Computed values

r²SCAN predicts that AsCsF2O (P212121, No. 19) has a D_calc of 4.17 g/cm³, a decomposition energy ΔEd (compound minus competing phases) of 12 meV per atom and a cohesive energy Ec of 3.86 eV atom⁻¹. rev-vdW-DF2 gives Ge4S7SeSn4 (P21, No. 4) a D_calc of 4.81 g/cm³ and a decomposition energy ΔEd (compound minus competing phases) of 9 meV per atom. r²SCAN gives Na4NbO4 (P2/c) a D_calc of 3.27 g/cm³, a decomposition energy ΔEd (compound minus competing phases) of 42 meV per atom, a cohesive energy Ec of 4.58 eV atom⁻¹ and an electronic density of states at the Fermi level N(EF) of 0.05 per eV per atom. r²SCAN predicts that B4LiO10ScSr2 (P21/c, No. 14) has a D_calc of 3.57 g/cm³, a decomposition energy ΔEd (compound minus competing phases) of -3 meV per atom and a cohesive energy Ec of 6.47 eV atom⁻¹. r²SCAN gives NOSYZr (P3m1, No. 156) a D_calc of 5.22 g/cm³ and a cohesive energy Ec of 6.76 eV atom⁻¹. r²SCAN gives Ca4F15H4O8Tm9 (P21/m, No. 11) a D_calc of 6.90 g/cm³ and a decomposition energy ΔEd (compound minus competing phases) of 39 meV per atom. r²SCAN predicts that Hg2In4Pb3 (P-3m1, No. 164) has a D_calc of 9.79 g/cm³, a decomposition energy ΔEd (compound minus competing phases) of 16 meV per atom, a cohesive energy Ec of 2.10 eV atom⁻¹ and an electronic density of states at the Fermi level N(EF) of 0.41 per eV per atom. r2SCAN+rVV10 predicts that PbSiF6 (C2/c) has a D_calc of 6.03 g/cm³ and a decomposition energy ΔEd (compound minus competing phases) of -73 meV per atom. r²SCAN predicts that B8Os3V (P63/mmc, No. 194) has a D_calc of 11.11 g/cm³, a decomposition energy ΔEd (compound minus competing phases) of -20 meV per atom, a cohesive energy Ec of 6.89 eV atom⁻¹ and an electronic density of states at the Fermi level N(EF) of 0.17 per eV per atom. r²SCAN gives LiLuF4 (Pnma) a D_calc of 6.58 g/cm³, a decomposition energy ΔEd (compound minus competing phases) of 62 meV per atom and a cohesive energy Ec of 5.52 eV atom⁻¹. In the lab, LiLuF4 (scheelite, I41/a) shows a density of 6.186 g/cm³ (300 K). r²SCAN gives GdB3O6 (C2/m) a D_calc of 4.06 g/cm³, a decomposition energy ΔEd (compound minus competing phases) of 66 meV per atom and a cohesive energy Ec of 6.84 eV atom⁻¹. GGA-PBEsol gives ZrSiSe (P4/nmm) a D_calc of 6.10 g/cm³, a decomposition energy ΔEd (compound minus competing phases) of -131 meV per atom and an electronic density of states at the Fermi level N(EF) of 0.13 per eV per atom. Measurements on it find a density of 5.98 g/cm³ (tetragonal, X-ray density).